Calculated properties

[DFT (r2SCAN)] beta-Ca2SiO4 (remark: with a line 94% as strong at 975 cm⁻¹): strongest IR peak position (770–1250 cm⁻¹) = 900 cm-1